DFT (r2SCAN) gives KZrTe2 in R3m a DOS near EF (about ±0.4 eV) of 0.535 states/eV per atom. HISS+SOC gives CHf3O2 in Immm (-1% biaxial strain parallel to (001)) an atomic volume of 11.9 Å³ per atom.